Relaxed structures from a DFT study of Al(C2H5)(hfac) adsorbed on Al/Cu-terminated θ-CuAl2(101)

They can include metastable forms and reference structures, such as a clean host or a free molecule. Learned potentials proposed many of the starting structures, and made any amorphous part.

A slab (Al65C7Cu32F6H6O2), relaxed in rev-vdW-DF2 with the first 40 atoms held:
118
Lattice="14.366 0 0 -5.9777 13.0633 0 0 0 25" pbc="T T F"
Al 4.841 0.175 6
Al 9.481 1.808 6
Al -0.245 3.441 6
Al 4.395 5.074 6
Al 9.035 6.707 6
Al -0.691 8.339 6
Al 3.949 9.972 6
Al 8.589 11.605 6
Cu 0.677 1.055 6.348
Cu 5.317 2.688 6.348
Cu 9.958 4.321 6.348
Cu 0.232 5.954 6.348
Cu 4.872 7.587 6.348
Cu 9.512 9.22 6.348
Cu -0.214 10.852 6.348
Cu 4.426 12.485 6.348
Al 12.49 0.901 6.696
Al 2.764 2.534 6.696
Al 7.404 4.167 6.696
Al -2.322 5.8 6.696
Al 2.318 7.433 6.696
Al 6.958 9.066 6.696
Al -2.768 10.699 6.696
Al 1.872 12.332 6.696
Al 7.045 1.556 7.896
Al 11.685 3.189 7.896
Al 1.959 4.822 7.896
Al 6.599 6.455 7.896
Al -3.127 8.088 7.896
Al 1.513 9.721 7.896
Al 6.153 11.353 7.896
Al -3.573 12.986 7.896
Cu 4.492 1.402 8.244
Cu 9.132 3.035 8.244
Cu -0.594 4.668 8.244
Cu 4.046 6.301 8.244
Cu 8.686 7.934 8.244
Cu -1.04 9.567 8.244
Cu 3.6 11.2 8.244
Cu 8.24 12.833 8.244
Al 10.033 0.645 8.561
Al 0.336 2.288 8.581
Al 4.943 3.911 8.584
Al 9.594 5.534 8.59
Al -0.142 7.181 8.573
Al 4.525 8.813 8.601
Al 9.123 10.452 8.597
Al -0.564 12.061 8.614
Al 12.471 0.898 9.704
Al 2.296 7.36 9.723
Al -2.792 10.652 9.75
Al 2.757 2.467 9.769
Al 7.38 4.116 9.752
Al -2.334 5.763 9.759
Al 1.868 12.289 9.777
Al 6.949 9.022 9.851
Cu 8.254 1.747 10.116
Cu -1.434 3.377 10.126
Cu 3.189 4.972 10.148
Cu 7.835 6.614 10.13
Cu -1.896 8.266 10.146
Cu 3.669 0.089 10.162
Cu 2.757 9.902 10.191
Cu 7.383 11.549 10.254
Al 5.755 1.494 10.523
Al 10.361 3.247 10.475
Al 0.642 4.769 10.509
Al 5.3 6.35 10.483
Al 9.916 8.053 10.513
Al 0.182 9.706 10.531
Al 4.872 11.273 10.473
Al -4.871 12.964 10.516
Al 10.003 0.679 11.441
Al -0.217 7.09 11.64
Al 4.449 8.655 11.583
Al 9.132 10.388 11.617
Al 0.212 2.192 11.696
Al 4.878 3.807 11.654
Al 9.514 5.509 11.689
Al -0.562 12.019 11.703
Cu 12.06 2.058 11.983
Cu 2.339 3.595 12.038
Cu 6.997 5.195 12.034
Cu -2.74 6.893 12.034
Cu 1.892 8.456 11.957
Cu -3.125 11.776 12.036
Cu 7.563 0.342 12.08
Cu 6.57 10.09 12.189
Al 7.423 2.828 12.348
Al 6.948 7.65 12.339
Al 6.489 12.767 12.317
Al 2.771 1.215 12.353
Al 12.08 4.522 12.353
Al 2.311 6.089 12.35
Al -2.731 9.39 12.354
Al 2.014 11.004 12.384
O 5.644 12.226 13.885
O 3.095 11.153 13.962
Al 3.869 12.863 13.965
C 6.088 10.844 14.095
F 8.252 11.781 14.469
C 3.735 10.119 14.644
C 5.076 9.983 14.7
H 9.617 2.868 14.757
F 1.609 9.081 14.901
C 7.302 10.948 15.003
F 7.885 9.743 15.21
H 5.454 9.136 15.277
H 11.162 2.293 15.403
C 2.807 9.314 15.51
C 9.526 0.841 15.594
C 10.073 2.275 15.568
H 8.437 0.846 15.777
F 3.338 8.121 15.854
F 7.009 11.464 16.229
H 9.98 0.271 16.425
H 9.873 2.808 16.511
F 2.512 9.978 16.663

A slab (Al65C7Cu32F6H6O2), relaxed in rev-vdW-DF2 with the first 40 atoms held:
118
Lattice="14.366 0 0 -5.9777 13.0633 0 0 0 25" pbc="T T F"
Al 4.841 0.175 6
Al 9.481 1.808 6
Al -0.245 3.441 6
Al 4.395 5.074 6
Al 9.035 6.707 6
Al -0.691 8.339 6
Al 3.949 9.972 6
Al 8.589 11.605 6
Cu 0.677 1.055 6.348
Cu 5.317 2.688 6.348
Cu 9.958 4.321 6.348
Cu 0.232 5.954 6.348
Cu 4.872 7.587 6.348
Cu 9.512 9.22 6.348
Cu -0.214 10.852 6.348
Cu 4.426 12.485 6.348
Al 12.49 0.901 6.696
Al 2.764 2.534 6.696
Al 7.404 4.167 6.696
Al -2.322 5.8 6.696
Al 2.318 7.433 6.696
Al 6.958 9.066 6.696
Al -2.768 10.699 6.696
Al 1.872 12.332 6.696
Al 7.045 1.556 7.896
Al 11.685 3.189 7.896
Al 1.959 4.822 7.896
Al 6.599 6.455 7.896
Al -3.127 8.088 7.896
Al 1.513 9.721 7.896
Al 6.153 11.353 7.896
Al -3.573 12.986 7.896
Cu 4.492 1.402 8.244
Cu 9.132 3.035 8.244
Cu -0.594 4.668 8.244
Cu 4.046 6.301 8.244
Cu 8.686 7.934 8.244
Cu -1.04 9.567 8.244
Cu 3.6 11.2 8.244
Cu 8.24 12.833 8.244
Al 10.035 0.654 8.577
Al 0.302 2.274 8.596
Al 4.936 3.908 8.582
Al 9.56 5.539 8.576
Al -0.152 7.189 8.59
Al 4.523 8.81 8.57
Al 9.153 10.431 8.624
Al -0.572 12.077 8.596
Al -2.355 5.74 9.686
Al 2.294 7.388 9.748
Al -2.768 10.676 9.749
Al 1.867 12.286 9.749
Al 12.47 0.843 9.764
Al 2.734 2.501 9.766
Al 7.374 4.105 9.758
Al 6.935 9.012 9.771
Cu 3.62 0.126 10.129
Cu -1.456 3.365 10.145
Cu 3.158 5.002 10.143
Cu 7.815 6.622 10.145
Cu 2.761 9.911 10.139
Cu 8.266 1.716 10.15
Cu -1.869 8.277 10.246
Cu 7.396 11.523 10.152
Al 5.721 1.533 10.503
Al 10.362 3.106 10.495
Al 5.269 6.423 10.509
Al 9.878 8.09 10.522
Al 0.214 9.673 10.499
Al 4.853 11.329 10.508
Al -4.905 12.99 10.49
Al 0.521 4.93 10.591
Al 0.229 2.245 11.646
Al 9.456 5.402 11.615
Al 4.495 8.772 11.624
Al -0.698 12.034 11.602
Al 9.943 0.551 11.687
Al 4.848 3.839 11.657
Al 9.097 10.414 11.721
Cu -2.853 6.776 11.884
Cu 7.432 0.3 12.009
Cu 12.066 1.953 12.03
Cu 2.305 3.648 12.03
Cu 6.952 5.229 12.032
Al -0.326 7.3 12.046
Cu 2.03 8.531 11.977
Cu 6.577 10.146 12.048
Cu -3.217 11.841 11.999
Al 12.027 4.441 12.324
Al 2.265 6.138 12.321
Al -2.669 9.486 12.347
Al 2.753 1.257 12.36
Al 7.396 2.836 12.352
Al 6.979 7.743 12.357
Al 6.523 12.641 12.358
Al 1.64 10.97 12.555
O -0.544 8.137 13.81
Al 1.218 8.566 14.244
C -1.691 8.946 14.18
O 0.972 10.435 14.314
F -2.916 6.923 14.624
C -1.362 10.217 14.864
C -0.191 10.874 14.919
F 6.57 0.054 15.086
C -2.565 8.133 15.133
H 4 7.472 15.214
F -3.716 8.801 15.412
H -2.196 10.672 15.401
C 0.007 12.101 15.773
C 1.958 7.876 15.919
H 3.802 9.073 15.947
H 1.663 6.817 16.026
C 3.485 8.02 16.021
F -1.946 7.878 16.317
F -1.158 12.566 16.275
H 1.463 8.413 16.749
F 0.828 11.822 16.821
H 3.873 7.63 16.975

A slab (Al65C7Cu32F6H6O2), relaxed in rev-vdW-DF2 with the first 40 atoms held:
118
Lattice="14.366 0 0 -5.9777 13.0633 0 0 0 25" pbc="T T F"
Al 4.841 0.175 6
Al 9.481 1.808 6
Al -0.245 3.441 6
Al 4.395 5.074 6
Al 9.035 6.707 6
Al -0.691 8.339 6
Al 3.949 9.972 6
Al 8.589 11.605 6
Cu 0.677 1.055 6.348
Cu 5.317 2.688 6.348
Cu 9.958 4.321 6.348
Cu 0.232 5.954 6.348
Cu 4.872 7.587 6.348
Cu 9.512 9.22 6.348
Cu -0.214 10.852 6.348
Cu 4.426 12.485 6.348
Al 12.49 0.901 6.696
Al 2.764 2.534 6.696
Al 7.404 4.167 6.696
Al -2.322 5.8 6.696
Al 2.318 7.433 6.696
Al 6.958 9.066 6.696
Al -2.768 10.699 6.696
Al 1.872 12.332 6.696
Al 7.045 1.556 7.896
Al 11.685 3.189 7.896
Al 1.959 4.822 7.896
Al 6.599 6.455 7.896
Al -3.127 8.088 7.896
Al 1.513 9.721 7.896
Al 6.153 11.353 7.896
Al -3.573 12.986 7.896
Cu 4.492 1.402 8.244
Cu 9.132 3.035 8.244
Cu -0.594 4.668 8.244
Cu 4.046 6.301 8.244
Cu 8.686 7.934 8.244
Cu -1.04 9.567 8.244
Cu 3.6 11.2 8.244
Cu 8.24 12.833 8.244
Al 10.02 0.658 8.59
Al 0.329 2.279 8.57
Al 4.959 3.9 8.624
Al 9.599 5.546 8.596
Al -0.136 7.186 8.577
Al 4.496 8.806 8.596
Al 9.13 10.44 8.582
Al -0.612 12.07 8.576
Al 12.466 0.857 9.747
Al 7.404 4.144 9.749
Al -2.328 5.755 9.749
Al 1.839 12.272 9.686
Al 2.741 2.481 9.771
Al 2.298 7.375 9.764
Al 6.928 9.033 9.766
Al -2.797 10.637 9.758
Cu 3.62 0.09 10.145
Cu -1.433 3.379 10.139
Cu 7.814 6.657 10.129
Cu 2.738 9.896 10.145
Cu 7.352 11.534 10.143
Cu 8.303 1.746 10.246
Cu 3.202 4.991 10.152
Cu -1.905 8.248 10.15
Al 5.684 1.559 10.522
Al 10.386 3.141 10.499
Al 0.658 4.798 10.508
Al 5.267 6.458 10.49
Al 9.915 8.064 10.503
Al 0.19 9.638 10.495
Al -4.903 12.955 10.509
Al 4.716 11.462 10.591
Al 0.301 2.24 11.624
Al 9.473 5.502 11.602
Al 4.423 8.777 11.646
Al -0.715 11.934 11.615
Al 4.903 3.882 11.721
Al -0.229 7.082 11.687
Al 9.042 10.371 11.657
Cu 7.319 0.244 11.884
Al 9.846 0.768 12.046
Cu 12.202 1.999 11.977
Cu 2.383 3.615 12.048
Cu 6.955 5.309 11.999
Cu -2.74 6.832 12.009
Cu 1.894 8.485 12.03
Cu 6.5 10.18 12.03
Cu -3.22 11.761 12.032
Al 7.503 2.954 12.347
Al 1.855 10.973 12.324
Al 6.46 12.669 12.32
Al 2.785 1.212 12.357
Al 2.329 6.11 12.358
Al 6.948 7.788 12.36
Al -2.775 9.367 12.352
Al 11.812 4.438 12.554
O 9.629 1.606 13.81
Al 11.391 2.035 14.243
C 8.482 2.414 14.18
O 11.145 3.903 14.313
F 7.256 0.392 14.625
C 8.81 3.686 14.864
C 9.981 4.343 14.918
C 7.608 1.601 15.133
F 10.768 6.585 15.085
H -0.192 0.947 15.212
F 6.458 2.27 15.413
H 7.976 4.141 15.4
C 10.179 5.57 15.772
C 12.132 1.346 15.918
H -0.393 2.548 15.944
H 11.84 0.286 16.026
C 13.658 1.494 16.019
F 8.228 1.347 16.317
F 9.014 6.038 16.27
H 11.637 1.882 16.749
F 10.997 5.291 16.822
H -0.318 1.106 16.973

A slab (Al65C7Cu32F6H6O2), relaxed in rev-vdW-DF2 with the first 40 atoms held:
118
Lattice="14.366 0 0 -5.9777 13.0633 0 0 0 25" pbc="T T F"
Al 4.841 0.175 6
Al 9.481 1.808 6
Al -0.245 3.441 6
Al 4.395 5.074 6
Al 9.035 6.707 6
Al -0.691 8.339 6
Al 3.949 9.972 6
Al 8.589 11.605 6
Cu 0.677 1.055 6.348
Cu 5.317 2.688 6.348
Cu 9.958 4.321 6.348
Cu 0.232 5.954 6.348
Cu 4.872 7.587 6.348
Cu 9.512 9.22 6.348
Cu -0.214 10.852 6.348
Cu 4.426 12.485 6.348
Al 12.49 0.901 6.696
Al 2.764 2.534 6.696
Al 7.404 4.167 6.696
Al -2.322 5.8 6.696
Al 2.318 7.433 6.696
Al 6.958 9.066 6.696
Al -2.768 10.699 6.696
Al 1.872 12.332 6.696
Al 7.045 1.556 7.896
Al 11.685 3.189 7.896
Al 1.959 4.822 7.896
Al 6.599 6.455 7.896
Al -3.127 8.088 7.896
Al 1.513 9.721 7.896
Al 6.153 11.353 7.896
Al -3.573 12.986 7.896
Cu 4.492 1.402 8.244
Cu 9.132 3.035 8.244
Cu -0.594 4.668 8.244
Cu 4.046 6.301 8.244
Cu 8.686 7.934 8.244
Cu -1.04 9.567 8.244
Cu 3.6 11.2 8.244
Cu 8.24 12.833 8.244
Al 10.019 0.642 8.577
Al 0.289 2.281 8.587
Al 4.929 3.915 8.597
Al 9.586 5.534 8.595
Al -0.124 7.19 8.581
Al 4.522 8.818 8.577
Al 9.147 10.442 8.596
Al -0.584 12.078 8.583
Al 12.46 0.831 9.722
Al 2.74 2.46 9.736
Al 2.311 7.405 9.723
Al 7.371 4.116 9.76
Al -2.335 5.793 9.752
Al 6.94 9.015 9.765
Al -2.772 10.651 9.758
Al 1.848 12.291 9.755
Cu 8.26 1.729 10.148
Cu 7.809 6.624 10.136
Cu 2.755 9.918 10.116
Cu 7.382 11.518 10.141
Cu 3.635 0.085 10.152
Cu -1.455 3.389 10.189
Cu 3.158 5.016 10.192
Cu -1.88 8.26 10.159
Al 5.703 1.528 10.518
Al 10.332 3.146 10.517
Al 5.268 6.427 10.513
Al 9.887 8.075 10.481
Al 0.191 9.687 10.515
Al 4.833 11.324 10.5
Al -4.886 12.921 10.504
Al 0.551 4.906 10.56
Al 0.246 2.187 11.594
Al 9.48 5.475 11.631
Al 4.445 8.753 11.642
Al 9.936 0.557 11.658
Al 4.868 3.857 11.666
Al 9.054 10.389 11.675
Al -0.654 12.005 11.664
Cu 12.047 1.925 11.945
Al -0.267 7.233 11.887
Cu 1.955 8.526 11.928
Cu 7.417 0.351 12.037
Cu 2.344 3.566 11.963
Cu 6.97 5.247 12.037
Cu -2.856 6.909 12.002
Cu 6.539 10.138 12.037
Cu -3.178 11.753 12.042
Al 12.048 4.496 12.303
Al -2.805 9.36 12.349
Al 1.9 11.03 12.331
Al 6.498 12.625 12.347
Al 2.744 1.195 12.354
Al 7.389 2.855 12.351
Al 2.176 6.099 12.416
Al 6.96 7.744 12.353
O -0.212 6.951 13.797
O -1.734 4.721 14.095
C 0.935 6.172 14.222
Al -1.985 6.619 14.243
C -0.599 4.215 14.724
C 0.586 4.852 14.774
F 12.746 2.067 14.88
F 1.942 8.238 14.92
H 1.378 4.357 15.337
C 1.671 6.968 15.297
C -0.882 2.991 15.553
F 2.854 6.366 15.604
H -2.933 9.291 15.6
F 0.251 2.385 15.972
C -2.538 7.173 16.036
H 10.773 6.891 16.195
H -1.284 8.972 16.17
C -2.337 8.674 16.294
F 0.96 7.061 16.459
F 12.759 3.32 16.658
H -1.95 6.577 16.758
H -2.639 8.96 17.314
